DFT results

Calculations on YSc2Pt2In3 (space group Amm2, orthorhombic) with r²SCAN yield a 5s-projected electron count per In site in the occupied bands of 1.2, a DOS-weighted average of E − E_F over occupied In 5s states of -5.81 eV, a 5p-projected electron count per In site in the occupied bands of 2.3 and a DOS-weighted average of E − E_F over occupied In 5p states of -2.71 eV. Calculations on α-MnF4 with r2SCAN+U yield a largest magnetic moment from the spin density integrated over an atomic sphere of 2.36 μB and an altermagnetic stabilisation energy, min E_other − min E_AM of -2.5 meV per magnetic atom. With r²SCAN, we obtain for Li2ScHfPd2In2 (space group P-4m2) a mean Bader charge on lithium atoms of 0.83 e, a mean Bader charge on scandium atoms of 1.51 e, a mean Bader charge on hafnium atoms of 1.43 e, a mean Bader charge on palladium atoms of -1.76 e and a mean Bader charge on indium atoms of -0.54 e. With r2SCAN+rVV10, we obtain for C5H10Cl2CuN4 (space group P-1, triclinic) an opposite-spin valence band edge below the VBM of 0.00 eV and an absolute difference between majority- and minority-spin CBM energies of 2.26 eV. Calculations on MgAu2Zn (space group I-4m2, tetragonal) with r²SCAN yield an Au 5d contribution to N(E_F) in states per eV per Au atom of 0.037 and a Zn 3d contribution to N(E_F) in states per eV per Zn atom of 0.004. Calculations on CaScHfPt2 (space group I-4m2, tetragonal) with r²SCAN yield a formation energy per atom of -1.01 eV atom⁻¹. Calculations on Sr2TeCl2 (space group P-3m1) with r2SCAN+rVV10 yield a conduction-band density-of-states effective mass of 1.2 m₀, an effective conduction band density of states (300 K) of 3.5e+19 cm⁻³, a ΔE to next CB of 1.36 eV, a hole effective mass m_h* of 1.5 m₀, an effective hole mass for density of states calculations of 4.2 m₀ and a hole effective density of states (Nv) at 300 K of 2.1e+20 cm⁻³. Calculations on C14H34CuN4O18S2 (space group P-1) with r2SCAN+rVV10 yield an average atomic basin volume of nitrogen from Bader analysis of 13.7 Å³, an average atomic basin volume of hydrogen from Bader analysis of 3.1 Å³, an average atomic basin volume of copper from Bader analysis of 9.2 Å³, an average atomic basin volume of carbon from Bader analysis of 9.9 Å³, an average atomic basin volume of oxygen from Bader analysis of 17.4 Å³ and an average atomic basin volume of sulfur from Bader analysis of 3.6 Å³. With r²SCAN, we obtain for BaNiRhZn (space group R3m, rhombohedral) an absorptive part of the interband relative permittivity at 0.5 eV of 37, an absorptive part of the interband relative permittivity at 0.75 eV of 20, an absorptive part of the interband relative permittivity at 1 eV of 20, an absorptive part of the interband relative permittivity at 1.25 eV of 17, an absorptive part of the interband relative permittivity at 1.5 eV of 17 and an absorptive part of the interband relative permittivity at 2 eV of 15. With r2SCAN+rVV10, we obtain for C14H14BrNO2 (space group Cc, monoclinic) an unsigned quadrupole coupling constant (QCC) of Br of 527 MHz and a frequency of the uppermost Br NQR line of 264 MHz. Calculations on ScMo2 (space group P6_3/mmc, hexagonal) with r²SCAN yield a ρλ along the worst axis of 17.7 ×10⁻¹⁶ Ω m². Calculations on HfV5Ga6 (space group Cmmm, orthorhombic) with r²SCAN yield a formation energy per atom of -0.31 eV atom⁻¹. With r²SCAN, we obtain for Ni2NbSn (space group P63/mmc) an unscreened plasma energy of the conduction electrons of 2.79 eV, a minimum Drude plasma frequency over polarization directions of 2.65 eV, a position of the lowest plasmon resonance of 16.28 eV, an absorptance averaged over the solar spectrum in the opaque limit of 47 %, a T_lum (film thickness 10 nm) of 15 % and a width of the hyperbolic frequency range of 0.00 eV. Calculations on Pd8Cu2Sb (space group C2/m, monoclinic) with r²SCAN yield a mean Bader charge on palladium atoms of -0.16 e, a mean Bader charge on copper atoms of 0.27 e and a mean Bader charge on antimony atoms of 0.73 e. With r²SCAN, we obtain for Ca4RhAg (space group C2/c, monoclinic) a volume per atom of 29.2 Å^3/atom. Calculations on Fr2K4Zn2O5 (space group C2/m, monoclinic) with r²SCAN yield a volume per atom of 21.4 Å^3/atom. Calculations on Mg4Ag2Ga3 (space group C2/m, monoclinic) with r²SCAN yield a volume per atom of 18.2 Å^3/atom. Calculations on CoRh2Al4 (space group P4/mmm, tetragonal) with r²SCAN yield a magnetization M of 0.00 Bohr magnetons per atom. Calculations on LaScNi2 (space group Amm2, orthorhombic) with r²SCAN yield a 5d-projected electron count per La site in the occupied bands of 2.7, a DOS-weighted average of E − E_F over occupied La 5d states of -2.18 eV, a 4f-projected electron count per La site in the occupied bands of 0.2, a DOS-weighted average of E − E_F over occupied La 4f states of -1.54 eV, a 3d-projected electron count per Sc site in the occupied bands of 1.7 and a DOS-weighted average of E − E_F over occupied Sc 3d states of -1.75 eV. With r2SCAN+U+rVV10, we obtain for Rb2VCl4F2 (space group C2/m, monoclinic) a 4p-projected electron count per Rb site in the occupied bands of 6.0, an occupied Rb 4p band center relative to the valence band maximum of -8.57 eV, a 3d-projected electron count per V site in the occupied bands of 3.0, an occupied V 3d band center relative to the valence band maximum of -2.93 eV, a 3p-projected electron count per Cl site in the occupied bands of 5.5 and an occupied Cl 3p band center relative to the valence band maximum of -1.49 eV. With r2SCAN+rVV10 shifted to the HSE06 gap, we obtain for C32H28N10O4S2 (space group P-1, triclinic) a refractive index at 589 nm for light polarized at 41° to b of 1.77, a principal index of refraction at λ = 589 nm with vibration direction 39° from c of 1.83 and a refractive index at 589 nm in a direction 46° from the a axis of 2.10. Calculations on NaAg(NO2)2 (space group Fdd2, orthorhombic) with r²SCAN yield an elastic tensor component C44 of 10.3 GPa, an elastic tensor component C55 of 4.3 GPa and an elastic tensor component C66 of 12.5 GPa. With r²SCAN, we obtain for Pd2As2O7 (space group C2/c, monoclinic) a compression modulus of 55 GPa. With r2SCAN+rVV10, we obtain for Rb3NbS4 (space group Pnma, orthorhombic) a shortest Nb–S bond length of 2.27 Å and a shortest Rb–S bond length of 3.25 Å.